First-principles data

orthorhombic FePd4Au (Pmmm) by AM05 -> net magnetization 0.69 μ_B/atom
triclinic TlGaCl5F (P1) by r2SCAN -> average electronic part of the relative permittivity 4.421, long-wavelength index of refraction (isotropic average) 2.103
cubic Mn3ZnC (Pm-3m) by r2SCAN (remark: without LO-TO splitting) -> top zone-centre optical mode 663 1/cm
tetragonal Hf2VPt (P4/mmm) by r2SCAN -> ΔEf -0.55 eV/atom